1. substitutional In on an Hf site near the amorphous HfO₂/amorphous In₃GaZn₂O₈ interface, distance to interface 1 = 2.1 Å, in a-HfO₂, O coordination number 8: TASK (remark: one site in one model; one charge is only metastable; the same calculation in HSE06 missed its lab check) 0/-1 trap level above the valence band edge of amorphous In₃GaZn₂O₈ -0.29 eV
2. saddle point for the gas-phase Ti(CH₃)Cl₃ + SiH₂I₂ → Ti(CH₃)Cl₂I + SiH₂ClI ligand-exchange reaction, reaction path with spin multiplicity 1: ωB97X-D3(BJ) modulus of the imaginary frequency ω‡ 111 cm-1, Hirshfeld group charge Q of the atoms originating from the first reactant -0.03 e
3. lone Pd adatom on stepped Ir(111) at the B step (triangular microfacet): r2SCAN+rVV10 (remark: this method missed its lab check on metal adatoms; the program warned about an electronic state) E_ads at the step foot (vs. free atom, negative = bound) -4.771 eV
4. AlH(CH3) adsorbed on Al-terminated RuAl(100) precovered with 1.9 dmbd per nm², 1.61 nm² cell, dmbd: 2,3-dimethylbutadiene: optB88-vdW//rev-vdW-DF2 (remark: the same calculation in rev-vdW-DF2 missed its lab check on clean surfaces; the program warned about an electronic state; the clean surface's cell may differ in width) adsorption energy difference from the bare surface (positive if weaker) -0.26 eV